First-principles data

[MACE-MPA-0+D3(BJ) (machine-learned potential)] theta-Al2O3 (space group C2/m), (001) surface, 21.9 Å film: specific surface energy = 1.75 J m⁻²; vs observed: Al2O3 (phase not stated): mean surface energy 0.905 J/m² (polycrystal)
[DFT (PBE)] Nb2AsP (space group Imm2), (010) surface, 5.1 Å film (remark: doubtful: it includes the strain energy of another functional's geometry): specific surface energy = 2.49 J m⁻²